When In0.8125Al0.125Ga0.0625As/In0.25Al0.75As0.1875Sb0.8125 on In0.875Al0.125As(001) is calculated with HSE06 + spin-orbit coupling, the conduction band offset ΔE$_{c}$ (positive if lower in In$_{0.8125}$Al$_{0.125}$Ga$_{0.0625}$As) is 1.13 eV, the valence band offset ΔE$_{v}$ (positive if lower in In$_{0.25}$Al$_{0.75}$As$_{0.1875}$Sb$_{0.8125}$) is -0.390 eV, the theoretical bandgap of In$_{0.8125}$Al$_{0.125}$Ga$_{0.0625}$As is 0.559 eV and the theoretical bandgap of In$_{0.25}$Al$_{0.75}$As$_{0.1875}$Sb$_{0.8125}$ is 1.30 eV.
When a BiOCl(001)/MgAl$_{2}$Se$_{4}$(0001) heterostructure is calculated with r²SCAN+rVV10 with HSE06 band edges, the valence band offset ΔE$_{v}$ (positive if lower in MgAl$_{2}$Se$_{4}$) is -2.87 eV and the conduction band offset ΔE$_{c}$ (positive if lower in MgAl$_{2}$Se$_{4}$) is -1.46 eV.
When Fe(100) on Sr$_{3}$Sn$_{2}$O$_{7}$(100) is calculated with r²SCAN+rVV10, the shortest interatomic distance across the interface is 2.02 Å and the interface dipole potential step ΔV is 2.55 eV.
When the rhombohedral Ta$_{3}$CoB$_{5}$ (10$\bar{1}$2) surface (R32) (spin-restricted) is calculated with r2SCAN, the surface energy is 2.96 J/m2.
When a NaF(100)/K2PtCl4(111) heterostructure, coincidence cell 2 is calculated with r²SCAN+rVV10 with HSE06 band edges, the valence band offset ΔE$_{v}$ (positive if lower in K$_{2}$PtCl$_{4}$) is -2.71 eV and the conduction band offset ΔE$_{c}$ (positive if lower in K$_{2}$PtCl$_{4}$) is 3.05 eV.
We ran r²SCAN+rVV10 on RbCl(100) on Ba$_{3}$SiO$_{5}$(001) and found that its work of separation is 0.335 J/m2, its shortest interatomic distance across the interface is 2.84 Å and its interface dipole potential step ΔV is 0.695 eV.
We ran r²SCAN+rVV10 on Ima2 Ca2Ga2O5(010) on Cmc21 Gd3GaO6(110) and found that its work of separation is 1.96 J/m2, its shortest interatomic distance across the interface is 1.88 Å and its interface dipole potential step ΔV is 1.38 eV.
We ran r²SCAN+rVV10 with HSE06 band edges on a ThO$_{2}$(110)/CuGaSe$_{2}$(110) heterostructure and found that its valence band offset ΔE$_{v}$ (positive if lower in CuGaSe$_{2}$) is -2.96 eV and its conduction band offset ΔE$_{c}$ (positive if lower in CuGaSe$_{2}$) is 1.71 eV.
When I41/amd Sn(100) on Fd-3m C(111) is calculated with r²SCAN+rVV10 with HSE06 band edges (remark: this method failed a lab check: a barrier's change between two metals on one substrate), the electron barrier height is 4.13 eV and the hole barrier height is 1.18 eV.
When R-3m Pt3Te4(0001) on Fd-3m C(111), fit 2 is calculated with r²SCAN+rVV10 with HSE06 band edges (remark: this method failed a lab check: a barrier's change between two metals on one substrate), the electron barrier height is 3.99 eV and the hole barrier height is 1.32 eV.
When the orthorhombic Sc$_{3}$P (010) surface (Pnma) is calculated with r2SCAN, the surface energy is 1.57 J/m2.
When the 2D heterostructure WSe$_{2}$/MoSSe is calculated with r²SCAN+rVV10, the E$_{bind}$ is 17.6 meV/Å^2, the d$_{int}$ is 3.54 Å and the potential step due to the interface dipole is -0.0185 eV.
When the hexagonal Y$_{3}$NiIr$_{2}$Al$_{3}$ (20$\bar{2}$1) surface (P$\bar{6}$2m) (spin-restricted) is calculated with r2SCAN, the surface energy is 1.50 J/m2.
We ran r²SCAN+rVV10 on hexagonal BN(0001) on ZnTiO$_{3}$(0001) and found that its work of separation is 0.542 J/m2, its shortest interatomic distance across the interface is 2.47 Å and its interface dipole potential step ΔV is -1.13 eV.
We ran r²SCAN+rVV10 on Cr(110) on top of WC-terminated W$_{2}$C(110) (ζ-Fe2N structure) and found that its work of separation is 4.35 J/m2, its min(W$_{sep}$, 2γ_metal) is 4.35 J/m2 and its metal–substrate distance is 1.47 Å.
We ran r²SCAN+rVV10 on BaSe(100) on ZnAs(100) and found that its work of separation is 0.339 J/m2, its shortest interatomic distance across the interface is 3.30 Å and its interface dipole potential step ΔV is -0.625 eV.
We ran r²SCAN+rVV10 with HSE06 band edges on YGa$_{2}$(11$\bar{2}$0) on top of MgO(100), lattice match 2 (remark: this method failed a lab check: a barrier's change between two metals on one substrate) and found that its electron barrier height is 3.38 eV and its hole barrier height is 3.31 eV.
We ran r²SCAN+rVV10 with HSE06 band edges on Nb$_{3}$Si(100) on top of Na$_{3}$Sb(10$\bar{1}$1) (remark: this method failed a lab check: a barrier's change between two metals on one substrate) and found that its electron barrier height is -0.347 eV and its hole barrier height is 1.24 eV.
When ZrC(100) on WP$_{2}$(010) is calculated with r²SCAN+rVV10, the work of separation is 1.63 J/m2, the shortest interatomic distance across the interface is 1.80 Å and the contact potential difference is -1.10 eV.
When cubic Pd$_{3}$In$_{7}$ (Im$\bar{3}$m) is calculated with r2SCAN, the modulus of rigidity is 43 GPa and the Young's modulus of elasticity is 111 GPa.
When YScO$_{3}$(100) on Y$_{2}$MoO$_{6}$(010) is calculated with r²SCAN+rVV10, the work of separation is 2.05 J/m2, the shortest interatomic distance across the interface is 2.02 Å and the interface dipole potential step ΔV is -0.546 eV.
We ran r²SCAN+rVV10 on P2/c GdTaO4(010) on Fd-3m C(111) and found that its shortest interatomic distance across the interface is 1.42 Å.
When TiO$_{2}$(112) [I4$_{1}$/amd] on CaO(100) is calculated with r²SCAN+rVV10, the work of separation is 0.395 J/m2, the shortest interatomic distance across the interface is 2.53 Å and the interface dipole potential step ΔV is 0.926 eV.
When Fm-3m Na2O(110) on P63/mmc CuAlO2(10-10) is calculated with r²SCAN+rVV10, the work of separation is 1.13 J/m2, the shortest interatomic distance across the interface is 1.84 Å and the interface dipole potential step ΔV is -2.77 eV.
We ran r²SCAN+rVV10 on MgF$_{2}$(101) on SnSe(100) [Pnma], lattice match 2 and found that its work of separation is 0.270 J/m2, its shortest interatomic distance across the interface is 2.85 Å and its interface dipole potential step ΔV is -0.349 eV.
When a CaS(100)/InP(110) heterostructure is calculated with r²SCAN+rVV10 with HSE06 band edges, the valence band offset ΔE$_{v}$ (positive if lower in InP) is -1.30 eV and the conduction band offset ΔE$_{c}$ (positive if lower in InP) is 0.712 eV.
When monoclinic ordered CuGa$_{0.5}$Al$_{0.5}$O$_{2}$ (P2/m) is calculated with a fit to the RPA's screening (on r²SCAN's bands), the range-separation parameter is 1.41 Å⁻¹.
We ran r²SCAN+rVV10 on Sc$_{2}$O$_{2}$S(0001) on Ge(111) and found that its work of separation is 0.653 J/m2, its shortest interatomic distance across the interface is 2.02 Å and its interface dipole potential step ΔV is -1.28 eV.
When Cr(110) on top of ZrO$_{2}$(210) (polar orthorhombic hafnia structure) is calculated with r²SCAN+rVV10, the metal–substrate distance is 1.49 Å.
When Zn(0001) on top of Hf-terminated SrHfO$_{3}$(010) (orthorhombic perovskite structure) is calculated with r²SCAN+rVV10 with HSE06 band edges, the electron barrier height is 2.28 eV.
When FeB-type TiSi (Pnma) is calculated with r2SCAN, the magnetization M is 0.00 μ_B/atom.
When GaAs0.75Sb0.25/In0.4375Ga0.5625As on In0.375Al0.625As(001) is calculated with HSE06 + spin-orbit coupling, the conduction band offset ΔE$_{c}$ (positive if lower in GaAs$_{0.75}$Sb$_{0.25}$) is -0.277 eV, the valence band offset ΔE$_{v}$ (positive if lower in In$_{0.4375}$Ga$_{0.5625}$As) is 0.254 eV, the theoretical bandgap of GaAs$_{0.75}$Sb$_{0.25}$ is 0.742 eV and the theoretical bandgap of In$_{0.4375}$Ga$_{0.5625}$As is 0.719 eV.